r2SCAN meta-GGA predicts that BiCa4Sb3 (space group P3m1) has an E_f of -1.06 eV atom⁻¹.
a dielectric-dependent hybrid+SOC predicts that the β-Al0.5In0.25Ga1.25O3/β-Al1.5In0.25Ga0.25O3 heterojunction on a (010) β-Al0.5In0.25Ga1.25O3 substrate (remark: this method failed a lab check: barrier for holes) has a VBO (β-Al0.5In0.25Ga1.25O3 − β-Al1.5In0.25Ga0.25O3) of 0.269 eV.
r2SCAN+rVV10 with HSE06 band edges predicts that NaCl(100) [Fm-3m] deposited on SrWO4(001) [I41/a] has a VBO (NaCl − SrWO4) of 0.236 eV and a CBO (NaCl − SrWO4) of 0.972 eV.
r2SCAN+rVV10 gives RbI(100) [Fm-3m]/Cs2O(10-14) [R-3m], coincidence cell 3 a work of separation of 0.241 J/m², a minimum atom–atom distance between film and substrate of 2.77 Å and an interface dipole of 0.746 eV.